{"compound": "SiO2(101) (α-cristobalite, 4.9 single silanols/nm²)", "system": "band of the antisymmetric C-H stretch of CH3 bonded to Si (4 modes per cell) at the reacting site after the step O-H* + SiMe3(OEt) → O-SiMe2(OEt)* + CH4, 1.6 nm² supercell", "method": "PBEsol", "remark": "not checked against measurements; the product may have lower forms", "IR intensity per cell with the field normal to the surface [km/mol]": 4.1}